1. Pt4Zr3As4 [I-42m, No. 121]: r²SCAN mean atomic volume 21 Å3/atom
2. Mo2InTlO8 [P-3m1, No. 164]: DFT-LDA mean atomic volume 17 Å3/atom